At the DFT-PBE level, HfTi2N3 [P-3m1] shows a density of states within about 0.4 eV of the Fermi level of 0.378 states/eV per atom.

At the DFT-PBEsol level, Fe3Co4Ni5 [No. 47] shows a density of states within about 0.4 eV of the Fermi level of 0.905 states/eV per atom, a spin polarisation near the Fermi level of -54.41 % and a largest spin moment on one atom of 2.754 μB.

When W (Im-3m) is measured, the shear modulus is 161 GPa (approximate value), the Young's modulus is 407 GPa (bcc, 298 K), the C11 is 522.39 GPa (cubic, single crystal, 297 K), the C12 is 198 GPa (bcc) and the C44 is 160.7 GPa (single crystal, 298 K). According to DFT (LDA), W [Im-3m] has a density of states within about 0.4 eV of the Fermi level of 0.492 states/eV per atom, a shear modulus (Hill average) of 159.5 GPa, a Young's modulus (Hill average) of 413.1 GPa, an elastic constant C11 of 567.5 GPa, an elastic constant C12 of 220.8 GPa and an elastic constant C44 of 150.9 GPa.

According to DFT (LDA), Sb substituting for Ge (Sb_{Ge}) in Cu2FeGeS4 [No. 121] (substituted fraction x = 1/4) (remark: not the ground state) has a density of states within about 0.4 eV of the Fermi level of 0.440 states/eV per atom, a spin polarisation near the Fermi level of -41.22 %, a net spin moment of the cell of 15.19 μB and a largest spin moment on one atom of 2.967 μB.

At the DFT-PBE level, ordered Al0.75In0.25 [No. 139] shows a density of states within about 0.4 eV of the Fermi level of 0.421 states/eV per atom.

At the DFT-PBEsol level, a neutral vacant Nb site (Va_{Nb}) in TiNbCN [No. 123] (32 atoms per supercell) shows a density of states within about 0.4 eV of the Fermi level of 0.374 states/eV per atom.

At the DFT-r2SCAN level, Hf substituting for Ti (Hf_{Ti}) (site 1 of 2) in ordered TiTa0.5Nb0.5Ru2 [No. 123] (with 12.5% hafnium) shows a density of states within about 0.4 eV of the Fermi level of 0.736 states/eV per atom.

According to RPBE, Nb substituting for Hf in D023 HfAl3 [I4/mmm] (25% Nb) has a density of states within about 0.4 eV of the Fermi level of 0.320 states/eV per atom.

According to DFT-PBEsol, B2 AlRu [Pm-3m] has a density of states within about 0.4 eV of the Fermi level of 0.730 states/eV per atom.

At the DFT (LDA) level, a neutral vacant Ga site (Va_{Ga}) in GaAlNAs [No. 160] (28 atoms per supercell) shows a density of states within about 0.4 eV of the Fermi level of 0.127 states/eV per atom.

According to DFT (LDA), CaPd5 [P6/mmm] has a density of states within about 0.4 eV of the Fermi level of 0.812 states/eV per atom.

According to DFT-r2SCAN, a neutral Te antisite on the Ta site (Te_{Ta}) in ZrTaSe2Te2 [No. 10] (24 atoms per supercell) has a density of states within about 0.4 eV of the Fermi level of 0.403 states/eV per atom.

At the PBE+D3(BJ) level, a neutral native Ti interstitial (Ti_{i}) in TiSnTaS6 [No. 156] (36 atoms per supercell) shows a density of states within about 0.4 eV of the Fermi level of 0.453 states/eV per atom.

According to vdW-DF-cx, Cd substituting for Au (Cd_{Au}) (site 3 of 3) in AgCuAu3Sn3 [No. 6] (with 8.33% cadmium) has a density of states within about 0.4 eV of the Fermi level of 0.403 states/eV per atom.

According to rev-vdW-DF2, a neutral vacant N site (Va_{N}) in B1 hafnium mononitride (32 atoms per supercell) has a density of states within about 0.4 eV of the Fermi level of 0.321 states/eV per atom.

At the DFT-PBE level, a Pd substitutional (Pd_{Ni}) in nickel (substituted fraction x = 1/27) shows a density of states within about 0.4 eV of the Fermi level of 1.516 states/eV per atom, a spin polarisation near the Fermi level of -71.93 %, a net spin moment of the cell of 17.82 μB and a largest spin moment on one atom of 0.726 μB.

At the DFT-r2SCAN level, Y substituting for Hf (Y_{Hf}) (site 1 of 2) in Hf2NbTi5Si8 [No. 25] (substituted fraction x = 1/4) shows a density of states within about 0.4 eV of the Fermi level of 0.527 states/eV per atom.

According to PBE+SOC, an ultrathin sheet of ordered Sn0.5Ge0.5Te0.5Se1.5 has a density of states within about 0.4 eV of the Fermi level of 0.345 states/eV per atom.

According to revPBE, B substituting for C (B_{C}) (site 5 of 5) in Ta2Si3C5 [No. 156] (with 5% boron) has a density of states within about 0.4 eV of the Fermi level of 0.201 states/eV per atom.

According to DFT-PBE, a neutral vacant Si site (Va_{Si}) (5-fold site) in BaIn4Si3 [No. 123] (32 atoms per supercell) has a density of states within about 0.4 eV of the Fermi level of 0.480 states/eV per atom.

At the DFT-PBE level, Ni substituting for Co (Ni_{Co}) in RhCoAl2 [No. 123] (with 25% nickel) shows a density of states within about 0.4 eV of the Fermi level of 0.384 states/eV per atom, a spin polarisation near the Fermi level of 8.79 %, a net spin moment of the cell of 1.018 μB and a largest spin moment on one atom of 0.455 μB.

According to DFT-PBEsol, Sc substituting for Zr (Sc_{Zr}) in ZrAg [No. 166] (substituted fraction x = 1/16) has a density of states within about 0.4 eV of the Fermi level of 0.926 states/eV per atom.

At the rev-vdW-DF2 level, Sb substituting for Te (Sb_{Te}) (site 3 of 3) in NbWSTe3 [No. 156] (substituted fraction x = 1/12) shows a density of states within about 0.4 eV of the Fermi level of 0.472 states/eV per atom.

At the DFT-PBE level, TiTaC2 [No. 166] shows a density of states within about 0.4 eV of the Fermi level of 0.285 states/eV per atom.

At the DFT-r2SCAN level, Sn substituting for Ge (Sn_{Ge}) (next to 1 Ge and 3 Si) in ordered Ge1.5Si1.5C [No. 156] (substituted fraction x = 1/12) shows a density of states within about 0.4 eV of the Fermi level of 0.143 states/eV per atom.

According to DFT-PBE, Mo3ReTe8 [No. 25] has a density of states within about 0.4 eV of the Fermi level of 0.236 states/eV per atom.

According to DFT-PBEsol, ordered Sn0.25Si0.25Ge0.5 [No. 115] has a density of states within about 0.4 eV of the Fermi level of 0.059 states/eV per atom and an energy of mixing from SiGe and SnGe in the F-43m structure of 43.08 meV/atom.

According to DFT-PBEsol, Ga substituting for Si (Ga_{Si}) (site 3 of 4) in Pt3PdSi4 [No. 6] (substituted fraction x = 1/16) has a density of states within about 0.4 eV of the Fermi level of 0.245 states/eV per atom.

According to DFT-r2SCAN, Zr substituting for Hf in HfFe2 [Fd-3m] (25% Zr) has a density of states within about 0.4 eV of the Fermi level of 0.487 states/eV per atom, a spin polarisation near the Fermi level of 1.03 %, a net spin moment of the cell of 14.63 μB and a largest spin moment on one atom of 2.481 μB.

According to DFT-r2SCAN, a neutral O vacancy (site 2 of 2) in BaPbNb2O6 [P4/mmm] (30-atom cell) has a density of states within about 0.4 eV of the Fermi level of 0.300 states/eV per atom.

According to r2SCAN+D3(BJ), Ta2Se [No. 129] has a density of states within about 0.4 eV of the Fermi level of 0.511 states/eV per atom.

At the DFT-r2SCAN level, a neutral vacant Se site (Va_{Se}) (site 1 of 7) in Hf3TaSe7Te [No. 156] (36 atoms per supercell) shows a density of states within about 0.4 eV of the Fermi level of 0.381 states/eV per atom.